{"compound": "LaSiBO₅", "space_group": "P3₁", "system": "temperature: 300 K", "method": "DFT-r2SCAN", "κL along a [W/m·K]": 3.1, "κL,b [W/m·K]": 3.1, "κph ∥ c [W/m·K]": 5.5}
{"compound": "Dy₃NiAlS₇", "space_group": "P6₃", "system": "temperature: 300 K", "method": "DFT-r2SCAN", "κph [W/m·K]": 1.8, "lattice thermal conductivity without isotope scattering [W/m·K]": 1.8, "κ_lat (grain size 100 nm) [W/m·K]": 1.3, "lattice thermal diffusivity [mm²/s]": 0.96, "heat capacity at constant volume (Cv) [MJ/(m³ K)]": 1.85, "heat-capacity-weighted mean anharmonic linewidth relative to frequency (%)": 2.1}